Simulation summary

decomposition of adsorbed Ru(CO)₂ to adsorbed Ru(CO) and adsorbed CO on Ru(0001) with 3.9 preadsorbed N atoms per nm², 1.02 nm² cell; r2SCAN+rVV10//rev-vdW-DF2 (remark: this method puts whole depositions too far uphill; the search may have missed a lower arrangement of the layer); reaction energy with each species adsorbed separately 0.23 eV